## cubic tantalum carbide (TaC) (space group Fm$\bar{3}$m, #225), Co dissolved, rich conditions defined by equilibrium with the elemental solids or by vacancy formation energies falling to zero, other intermetallic or compound phases disregarded
r²SCAN results
remark: this method missed its lab check
activation energy for Ta-vacancy-mediated diffusion at equilibrium under Ta-rich conditions, referenced to the most stable site: 6.89 eV
activation energy for C-vacancy-mediated diffusion at equilibrium under Ta-rich conditions, referenced to the most stable site: 2.84 eV
activation energy for Ta-vacancy-mediated diffusion at equilibrium under C-rich conditions, referenced to the most stable site: 6.26 eV
activation energy for C-vacancy-mediated diffusion at equilibrium under C-rich conditions, referenced to the most stable site: 4.73 eV

## an O vacancy near the interface of amorphous SiO2 on amorphous InGaZnO4, 1.3 Å into the amorphous InGaZnO4 from interface 1
TASK results
remark: one site in one model; shallow levels aren't counted; a lower structure may be missing
stable charge state q at E$_F$ = E$_V$ (amorphous InGaZnO$_4$): 2 e
most stable charge state when E$_F$ lies at the CBM of a-InGaZnO$_4$: 0.00 e

## amorphous 1:1:4 indium-gallium-zinc oxide, Zn atom (bonded to 3 O and 1 H; to 4 O without the defect; 1.83 Å from the defect) at an O vacancy holding one H (charge +1; as H on metal; the missing O was bonded to 1 In and 3 Zn; nearest metals Zn at 1.9 Å, Zn at 1.9 Å, Zn at 1.9 Å, In at 2.4 Å and Zn at 3.4 Å)
HSE06 on r2SCAN geometries results
remark: such values missed their lab check; a learned potential made the glass
C_Q(⁶⁷Zn): 26.0 MHz

## aluminum–chromium neutral-atom pair in isolation, lowest-energy electronic state found
scalar-relativistic r2SCAN results
excitation energy from the lowest to the next electron configuration found at 1 Å: 0.46 eV
excitation energy from the lowest to the next electron configuration found at 1.1 Å: 0.90 eV
excitation energy from the lowest to the next electron configuration found at 1.4 Å: 0.69 eV
excitation energy from the lowest to the next electron configuration found at 1.5 Å: 0.36 eV
excitation energy from the lowest to the next electron configuration found at 1.6 Å: 0.03 eV
excitation energy from the lowest to the next electron configuration found at 1.8 Å: 0.54 eV

## NH$_2$ adlayer on the Ni/Si-terminated NiSi(010) surface (b < a < c), surface cell area 1.16 nm²
rev-vdW-DF2 results
remark: the surface itself rearranges; at best metastable in rev-vdW-DF2; lies above a mixture of thinner and denser layers in rev-vdW-DF2
work function for an areal density of 10.4 adsorbates per nm²: 2.60 eV
mean net charge per adsorbate from Bader analysis, coverage 10.4 per nm²: -0.72 e

## adsorbed Cu monomer on N-modified Co(0001) (¼ ML N)
RPBE results
remark: the added element's arrangement is assumed
shortest adatom–Co bond length at the saddle point of the hop with the lowest activation energy: 2.36 Å
Δz from the clean surface's topmost atom, at the saddle point of the hop with the lowest activation energy: 0.99 Å
q$_{Bader}$(TS), lowest-barrier hop: 0.25 e
abs(m$_s$) of the adatom from Hirshfeld partitioning, saddle point of the lowest-barrier hop: 0.05 μB

## rhombohedral lithium niobate (space group R3c, #161), Li-site P
r²SCAN results
QTAIM charge of the P atom with the defect in the +4 charge state: 3.74 e
QTAIM charge of the P atom with the defect in the +2 charge state: 2.31 e
QTAIM charge of the P atom with the defect in the 0 charge state: 1.39 e

## rutile GeO2 (space group P42/mnm)
HSE06 (partly with r2SCAN force constants) results
phonon f$_{max}$: 26.5 THz
directionally averaged slow transverse sound velocity: 4.49 km s⁻¹
orientation-averaged fast shear wave velocity: 5.61 km s⁻¹
compressional wave speed averaged over propagation directions: 9.08 km s⁻¹

## gas-phase reaction Si(CH3)3(N(CH3)2) + Si(O)(OSiH3)3 → Si(CH2)(CH3)2(N(CH3)2) + Si(OH)(OSiH3)3, second reactant: a molecular model of a non-bridging oxygen, which is an Si-O radical; surface modeled: silica
transition-state theory with Eckart tunneling on r2SCAN-D4//ωB97X-D3(BJ) results
remark: not checked against measurements; overstated, as the saddle lies below the reactants
log10 of the high-pressure-limit rate constant (cm³ molecule⁻¹ s⁻¹) at 100 °C: -12.1
log10 of the high-pressure-limit rate constant (cm³ molecule⁻¹ s⁻¹) at 200 °C: -13.3
log10 of the high-pressure-limit rate constant (cm³ molecule⁻¹ s⁻¹) at 300 °C: -14.1
log10 of the high-pressure-limit rate constant (cm³ molecule⁻¹ s⁻¹) at 400 °C: -14.6

## cyclo[CCCHCHCH]* → CCHCHCHC* on Ru(10$\bar{1}$1)
harmonic transition-state theory on rev-vdW-DF2 results
remark: this method missed its lab check on barriers; no saddle, as the path falls straight to the products
log10(k$_f$/s⁻¹) at 200 °C: 6.5
log10(k$_f$/s⁻¹) at 300 °C: 7.9
log10(k$_f$/s⁻¹) at 400 °C: 8.8
base-10 logarithm of the reverse reaction rate constant in s⁻¹ at 300 °C: -1.0

## interstitial O$_2$ in a-InGaZnO with In:Ga:Zn = 3:2:1, at a site next to a void, relaxing in charge state 0 to triplet O$_2$ with one O–Zn bond of 2.36 Å and the other O not bonded to any metal
HSE results
remark: a learned potential made the glass; not checked against measurements, and a related check on crystals missed; one site in one model
(0/2-) transition level below the conduction band: 0.54 eV
(0/-) acceptor level below the conduction band: 0.57 eV
(-/2-) double acceptor level below the conduction band: 0.51 eV

## 2H-tungsten diselenide, C in an interstitial position
r2SCAN+rVV10 results
QTAIM charge of the C atom with the defect in the +1 charge state: -1.16 e
QTAIM charge of the C atom with the defect in the 0 charge state: -1.15 e
QTAIM charge of the C atom with the defect in the -1 charge state: -1.19 e
QTAIM charge of the C atom with the defect in the -2 charge state: -1.17 e

## monocation [NiCl$_2$(H$_2$O)$_4$]⁺ in water solution, oct., spin mult. 2
ωB97M-V/SMD//B3LYP-D4 with no outer waters results
remark: spin-contaminated
energy of the highest occupied molecular orbital: -10.432 eV
lowest unoccupied MO energy (orbital may be spatially diffuse): -3.133 eV
ΔE$_{solv}$ (continuum model): -324.1 kJ mol⁻¹
dipole moment in the center-of-mass frame: 10.25 D

## 4H-silicon carbide (space group P6$_3$mc, #186), C-site B, 4H polytype, quasi-cubic (k) C site, neutral, 1 unpaired electron, 1e20 defects/cm³, 300 K, relaxation-time approximation
PBEsol (partly with r2SCAN force constants) + T-matrix and Boltzmann transport results
remark: the same calculation in r2SCAN missed its lab check; leaves out scattering by the defect's spin or reorientation; rough, as its electronic state depends on the k-points; the force constants are rough; sensitive to a small gap between the defect's levels
frequency below which phonons carry 50% of the heat: 3.7 THz
phonon mean free path ℓ at which the normalised accumulated κ is 50%: 810 nm

## bare wurtzite ZnO(10-10), ordered monolayer of the thiol C8H18S (R-SH → RS* + H*, R = octyl, H* on a surface anion)
optB88-vdW on rev-vdW-DF2 geometries results
remark: this kind of calculation missed its lab check
optimal packing density among 2.98, 3.98 and 4.47 (lowest energy per molecule): 2.98 molecules/nm²

## B2 NiAl (space group Pm-3m), Mn on Ni's site
r²SCAN results
remark: not checked against measurements
isotropic elastic dipole (positive for lattice expansion): 5.3 eV

## hydroxylated m-ZrO$_2$($\bar{1}$11) with 4.5 × 10¹⁴ bridging OH/cm², reaction O-[C3H9Si]* + HfCl4 → O-HfCl3* + [C3H9Si]Cl at a full inhibitor layer of (dimethylamino)trimethylsilane (bound by SiMe3(NMe2) + H* → SiC3H9* + C2H7N; 3.0 per nm²), less one molecule per cell,, 1.33 nm² supercell
r2SCAN+rVV10 results
QTAIM charge of the reacting O atom at the transition state: -1.29 e
QTAIM charge of the reacting Si atom at the transition state: 2.88 e
QTAIM charge of the reacting Hf atom at the transition state: 2.56 e
QTAIM charge of the reacting Cl atom at the transition state: -0.73 e

## interstitial H in amorphous In-Ga-Zn oxide (In:Ga:Zn = 1:3:2), mean over 4 sites with 2 Zn around the site
HSE results
remark: a learned potential made the glass; probably too shallow; leaves out levels buried in the valence band
ε$_{occ}$(H) − E$_{CBM}$, q = -1: -2.30 eV

## a-In-Zn-O (In:Zn = 5:1) containing an H_i defect, averaged over sites
HSE06 + transition-state theory with r2SCAN prefactors results
remark: a learned potential made the glass; not checked against measurements
common logarithm of the proton jump frequency in s⁻¹ from one O to another over the lowest barrier, charge state +1, at 100 °C: 5.1
common logarithm of the proton jump frequency in s⁻¹ from one O to another over the lowest barrier, charge state +1, at 250 °C: 7.3
common logarithm of the proton jump frequency in s⁻¹ from one O to another over the lowest barrier, charge state +1, at 400 °C: 8.6

## gas-phase negative ion formation via e⁻ + AlHF$_2$ → AlF$_2$ + H⁻
ωB97M-V//ωB97X-D3(BJ) results
remark: not checked against measurements
minimum energy thermochemically required for the reaction at 0 K: 2.94 eV

## cubic NiAsSe (space group P2$_1$3, #198), r2SCAN-relaxed structure
HSE06 + Boltzmann transport with a constant mean free path results
remark: the same calculation in r2SCAN missed its lab check; the mean Hall coefficient's sign depends on the scattering that is assumed
295 K ordinary Hall coeff. (low field, − for electrons, + for holes): 1.18 ×10⁻¹⁰ m³/C

## gaseous RuClBr, name: bromochlororuthenium
ωB97M-V//ωB97X-D3(BJ) results
remark: not checked against measurements
vertical ionization energy: 10.08 eV
adiabatic ionization energy (AIE): 9.59 eV
vertical electron affinity (VEA): 2.73 eV
EA_ad: 2.82 eV
anion vertical electron detachment energy (VEDE): 2.87 eV

## alpha-Al2O3 (space group R-3c), interstitial Li, in the lowest form on its migration path
r²SCAN results
remark: a rival form or path lies close; not checked against measurements
minimum eigenvalue of the elastic dipole tensor P(q = +1), electron chemical potential at the VBM (positive for a defect that expands the host): -0.7 eV
median eigenvalue of P$_{ij}$ for q = +1 and E$_F$ = E$_v$ (positive = lattice expansion): -0.7 eV
maximum eigenvalue of the elastic dipole tensor P$_{ij}$ for q = +1 and E$_F$ = E$_{VBM}$ (positive = expansive): 20.0 eV

## low-density a-InGaZnO$_4$ (ρ = 5.53 g/cm³), Ga atom (neighbours O at 1.83, 1.91 and 1.95 Å; H at 1.54 Å; nearest metal Ga at 2.68 Å; 1.54 Å from the defect) at interstitial H (charge -1; as H on metal; nearest metals Ga at 1.5 Å, Ga at 2.5 Å, Ga at 2.6 Å, Zn at 3.2 Å and Ga at 3.4 Å)
LAK on r2SCAN geometries results
remark: such values missed their lab check; a learned potential made the glass; usually not the lowest form at this charge; includes a lasting rearrangement of the glass
⁷¹Ga quadrupolar coupling constant C_Q: 34.0 MHz
η$_Q$: 0.68